## ZnPd2AuO6 in Cmmm
PBEsol results
αK_T (PBEsol, 300 K): 3.97 MPa/K
abs(mean αL) (PBEsol, 300 K): 7.1 ppm/K

## perovskite YGaO₃ in Pnma
r2SCAN results
electron density-of-states effective mass: 0.48 m_e
electron effective mass in the lightest direction: 0.42 m_e
m*e along the heaviest axis: 0.53 m_e
vertical energy gap from the conduction band edge to the next band up: 1.83 eV
DOS effective mass md* for holes: 4.81 m_e
mh* along the lightest direction: 2.35 m_e

## CsCdP in P-6m2
HSE06 results
computed lowest direct bandgap: 0.99 eV
mass per unit volume: 4.66 g/cm³
decomposition energy (negative if stable): 13 meV/atom

## α-GaGeTe
r2SCAN+rVV10 results
mh* along the heaviest direction: 0.75 m_e
splitting between the top two valence bands at the VBM: 0.77 eV
minimum interband spacing to the next-higher band over near-edge electron states: 0.59 eV
closest approach in energy of the top valence band to the next lower band around the VBM: 0.67 eV
larger of the average electron and hole effective masses: 0.23 m_e
electron–hole directional contrast: 8.8